DFT results

| crystal | system | theory | remark | result |
|---|---|---|---|---|
| amorphous InGaZnO4 with an amorphous Al2O3 overlayer | O atom (bonded to 3 Al at 1.75 to 2.02 Å; 2.8 Å from the defect's centre; 3.1 Å into the amorphous Al2O3 from the interface) at an O vacancy (charge 0; 2.0 Å into the amorphous Al2O3 from the interface) in a stack | r2SCAN ΔSCF on HSE06 geometries | atoms' shifts narrowly missed their lab check; one small model of the interface; includes a wider rearrangement of the stack; not converged with the cell's size | O 1s chemical shift relative to the same atom in the absence of the defect 0.19 eV |
| gaseous SiMe2(NMe2) | name: (dimethylamido)dimethylsilicon | ωB97M-V//ωB97X-D3(BJ) | not checked against measurements | VIE 6.34 eV; adiabatic ionization energy (AIE) 5.31 eV; EA_vert 0.20 eV; adiabatic EA 0.91 eV; VDE (anion) 1.66 eV |